crystal & symmetry & system & method & remark & result \\
\hline
Mn$_2$GeSe$_4$ & I$\bar{4}$2m & -2.4% strain along [001], no Poisson relaxation & DFT (r2SCAN) & doubtful: it relaxed to a cell whose proportions differ from the given one's by over 8% & theoretical E$_{gap}$ 1.61 eV \\
Y$_6$FeAs$_2$ & P$\bar{6}$2m & - & HSE12 & - & D(E) averaged from about 0.2 eV below to about 0.2 eV above E$_F$ 0.529 states/eV per atom; spin polarization near E$_F$ -28.26 %; largest local spin magnetic moment μ$_{spin}$ 2.961 μ_B \\
SrZrPI & R3m & - & DFT (PBEsol) & doubtful: the average over energy may be far from the value at the Fermi level itself, and can even change the other way & D(E) averaged from about 0.2 eV below to about 0.2 eV above E$_F$ 0.451 states/eV per atom \\
LaCdPS & R$\bar{3}$m & using the LaZnPS cell parameters & DFT (PBEsol) & - & θ$_D$^el 281.3 K \\
Pt$_2$AgCuAl$_6$ & P3m1 & - & DFT (LDA) & doubtful: it includes the strain energy of another functional's geometry & formation enthalpy -0.56 eV/atom \\
hanawaltite (Hg$_7$O$_3$Cl$_2$) & - & -2% (001) biaxial strain & DFT (PBEsol) & without LO-TO splitting & ω$_{max}$(Γ) 571 cm⁻¹ \\
Cd2LaNi & Cmcm & +1.5% uniaxial strain along [010] & DFT (r2SCAN) & - & D(E) averaged from about 0.2 eV below to about 0.2 eV above E$_F$ 0.456 states/eV per atom; strain-induced change in total energy 1.132 meV per atom; uniaxial stress (tension positive) 1.317 GPa \\
Hf4Fe4Cu2Rh2AlIn3 & Fmm2 & -0.5% biaxial strain in the (001) plane & DFT (PBEsol) & - & D(E) averaged from about 0.4 eV below to about 0.4 eV above E$_F$ 0.631 states/eV per atom; largest local spin magnetic moment μ$_{spin}$ 1.109 μ_B; strain-induced change in total energy 0.539 meV per atom; average in-plane stress (σ$_{xx}$ + σ$_{yy}$)/2 (tensile > 0) -1.042 GPa \\
MgY$_2$SiN$_4$ & I$\bar{4}$2m & - & hybrid DFT (HSE06) & - & average electron effective mass 0.30 mₑ \\
TiMnPtAl & F$\bar{4}$3m & - & RPA@PBEsol & doubtful: it includes the strain energy of another functional's geometry & formation enthalpy -0.75 eV/atom \\
Cr2Ir3 & I4/mmm & - & SevenNet-l3i5 (machine-learned potential) & - & modulus of rigidity (Hill average) 120.3 GPa; modulus of elasticity (Hill average) 316.9 GPa; elastic modulus C$_{11}$ 491.0 GPa; elastic modulus C$_{12}$ 150.4 GPa; elastic modulus C$_{13}$ 252.6 GPa; elastic modulus C$_{33}$ 323.7 GPa \\
TiW$_2$Mo$_3$Co$_7$ & R3m & - & DFT (r2SCAN) & - & V/N 12.8 Å3/atom \\